Calculated properties

LiGdHg7Cd7Te8Se8 in No. 1 | r²SCAN+rVV10 | E_f: -0.53 eV per atom
SrHfSiO5 in No. 15 | DFT (r2SCAN) | net magnetic moment μ: 0.00 μB/atom
GaGeH3CO3 in No. 2 | r²SCAN+D4 | E_f: -1.08 eV per atom
thenardite-type Cd2SiO4 | hybrid DFT (HSE06) | calculated Eg^dir: 3.32 eV